Calculated properties

orthorhombic Mn₂SbTe [Pnma] by r2SCAN => formation energy -0.31 eV/atom
monoclinic BaSiB₂O₆ [Cc] by r2SCAN => formation energy -2.91 eV/atom
tetragonal Ga₈FeLu₂ [P4/mmm] by r2SCAN => formation energy -0.41 eV/atom
tetragonal GaKSe₂ [I4̄2d] by PBE => formation energy -0.93 eV/atom
cubic NiYBa₂O₆ [Fm3̄m] by r²SCAN+U => formation energy -2.44 eV/atom
Li2GaAlO4 [C2221] by r2SCAN => formation energy -2.58 eV/atom
Mn3Pb2 [Ibam] by r2SCAN => formation energy 0.23 eV/atom
LiMg2Ni3 [R-3m] by PBE => formation energy -0.16 eV/atom